{"formula": "CsCaI3", "sg": "Cmcm", "case": "Se substituting for I (5-fold site), 1 in 18", "xc": "BEEF-vdW", "remark": "doubtful: it includes the strain energy of another functional's geometry", "substitution energy [eV]": 1.99}